Formula, Symmetry, Case, Functional, Remark, Result
ordered In0.5Al0.5As0.5Sb0.5 (11-20) surface, "R3m, No. 160", 6.5 Å slab, PW91, doubtful: it includes the strain energy of another functional's geometry, surface energy σ 0.45 J m-2
Ba2P (10-11) surface, "R-3m, No. 166", 3.9 Å slab, MS2, -, work function φ 2.43 eV
Si2CGe, P3m1, "Ga substituting for Si (3-fold site), 1 in 18", PBE, -, substitution energy E_sub -1.19 eV
AsO6PbSb, "P312, No. 149", -, PBE, -, harmonic mean of the directional hole effective masses 0.672 mₑ; Hill shear modulus 47.44 GPa; VRH-averaged elastic modulus E 123.3 GPa; highest zone-center phonon frequency of the computed cell 653.5 cm-1; formation energy referenced to the P-31m phases of PbAs2O6 and PbSb2O6 12.95 meV per atom; Poisson's ratio from the Hill-averaged bulk and shear moduli 0.300
Cl2I2Tl2Zn, "P21, No. 4", -, AM05, -, heat of formation -1.04 eV per atom
Bi3SbTe6, "Cm, No. 8", "two-dimensional (2D) nanosheet, 1 monolayer", PET-MAD-S 1.6+D3(BJ) (machine-learned potential), -, energy of cleavage 0.33 J m-2
Li7Pb2, "Cmmm, No. 65", -, PBE, -, density of states within about 0.4 eV of the Fermi energy 0.204 states/eV per atom
CoRu, Cmcm, "(001) surface, 9.8 Å film", PBEsol, -, density of states within about 0.2 eV of the Fermi energy 1.331 states/eV per atom; degree of spin polarisation around E_F -4.69 %; maximum local spin moment 1.331 μB
Al2Pd3, "I4/mmm, No. 139", "neutral V_Al, aluminum-rich, 25 atoms/cell", r2SCAN, -, defect formation energy 2.32 eV
Hf3ZrO8, Pmm2, -, optB86b-vdW, -, computed largest eigenvalue gap in the neighborhood of the Fermi level 4.393 eV; computed E_gap (HOMO-LUMO) 4.393 eV
Ba3O9Ru2Zr, "P63/mmc, No. 194", "neutral V_Ru, 30-atom simulation cell", PW91, -, density of states within about 0.4 eV of the Fermi energy 0.544 states/eV per atom
ordered ZnS0.5Te0.5, "R3m, No. 160", "neutral Zn_Te, 28-atom simulation cell", HSE06@PBE, -, computed E_gap (HOMO-LUMO) 0.927 eV